m-HfO2, Zr_{Hf}–S_{O}, charge -1, spin 1/2, on the O site with 3 Hf at a mean 2.08 Å, about C1 symmetry, nucleus: Hf with 7 O at 2.05 to 2.25 Å, 3.49 Å from the atom with the most spin by PBEsol on HSE06 geometries (remark: hardly checked against measurements for such a metal; the isotropic part lacks core polarization) -> Hf-177 isotropic HFCC 4.96 MHz, ¹⁷⁷Hf anisotropic hyperfine parameter b (A∥ = a + 2b) -0.42 MHz